When Ca3S5O in Imm2, #44 is calculated with MACE-MPA-0 (machine-learned potential) (remark: doubtful: the cell and its end members may not have kept one structure), the ΔH_mix relative to CaO2 (Immm) and CaS2 (Immm) is -16.49 meV per atom.
When CaSO in Imm2, #44 is calculated with r²SCAN (remark: doubtful: the cell and its end members may not have kept one structure), the ΔH_mix relative to CaO2 (Immm) and CaS2 (Immm) is -82.70 meV per atom.